Computed values

hcp Hf [P63/mmc], (0001) surface, 15.0 Å film / DFT-LDA / WF 4.57 eV [lab value: Hf (hcp, P63/mmc): work function 3.9 eV (photoemission)]
CoNiSi(110) [Pnma, no. 62], film thickness 7.3 Å / HSE03 (remark: doubtful) / WF 4.58 eV
HgP2 [Cm], (11-20) surface, 10.0 Å film / MS-PBEl / WF 4.53 eV
Ge2Te3 [P-31m, no. 162], atomically thin sheet, 2L / rVV10 / WF 5.18 eV
BaAg2BSe4 [I-42m], (100) surface, 17.0 Å film / DFT-LDA / WF 5.28 eV
Y3NiZn2Al3(10-10) [P-62m, no. 189], film thickness 12.0 Å / HISS / WF 2.97 eV
Mg2Y2Cu(110) [Ibam, no. 72], film thickness 11.5 Å / DFT (PBEsol) / WF 3.40 eV
Ag4SnSb(110) [P4/mmm, no. 123], film thickness 7.8 Å / HSE06 hybrid DFT / WF 4.47 eV
Ta3W2Mo(010) [Cmmm, no. 65], film thickness 13.6 Å / r2SCAN+SOC / WF 4.77 eV
MnCo2Se6 [C2/m, no. 12], atomically thin sheet, 1-layer-thick film / DFT-LDA / WF 5.28 eV
PdAu2Sn2Sb2(110) [C2/m, no. 12], film thickness 7.9 Å / HISS+SOC / WF 4.60 eV
Sc2Au4ZnGa(11-20) [R-3m, no. 166], film thickness 6.9 Å / HSE06 hybrid DFT / WF 4.13 eV
LaNiRuGe2(100) [I-4m2, no. 119], film thickness 10.2 Å / DFT (PBEsol) / WF 3.70 eV
Mg2Pd2In3(100) [C2/m, no. 12], film thickness 9.1 Å / r2SCAN+SOC / WF 3.95 eV
ZrNbW2N4(11-20) [P-6m2, no. 187], film thickness 4.4 Å / DFT (PBEsol) / WF 3.99 eV
MgLaCu2, (10-10)-oriented slab, ~8 Å thick, outermost Cu replaced by Ag / DFT-LDA / WF 3.58 eV
ScV2Ga4(101) [I4/mmm, no. 139], film thickness 8.0 Å / DFT-LDA / WF 4.89 eV
Nb4GaC2P(11-20) [P-6m2, no. 187], film thickness 4.8 Å / DFT (PBEsol) / WF 3.88 eV
TiTaO4 [P2/c], (001) surface, 5.0 Å film / DFT (PBEsol) (remark: doubtful) / WF 4.50 eV
IrRhZn4Si2, (11-20)-oriented slab, ~8 Å thick, outermost Ir replaced by Co / HSE06 hybrid DFT / WF 4.89 eV
LaSc2In3(101) [P4/mmm, no. 123], film thickness 10.3 Å / r2SCAN+SOC / WF 3.46 eV
TaCo2NiSi5 [P3m1], (11-20) surface, 3.8 Å film / DFT (PBEsol) / WF 4.81 eV
W2P3(001) [C2/m, no. 12], film thickness 7.6 Å / HSE06 hybrid DFT / WF 4.78 eV
Ru2PtGa3, (010) film, about 13 Å thick ({110} on the underlying cubic axes), with Ir for the outermost Ru / DFT (PBEsol) / WF 4.96 eV